## C_Si + F near the 4H-SiC/SiO2 interface (polar faces), 5.8 Å from the SiO2/4H-SiC(0001) Si-face interface (interface 1), on the 4H-SiC side
hybrid DFT (HSE06) results
remark: one site in one model; a metastable level; includes a wider rearrangement of the stack; this method missed its lab check
transition level above valence band of 4H-SiC (+3/+2): 1.01 eV
transition level above valence band of 4H-SiC (+2/+1): 0.67 eV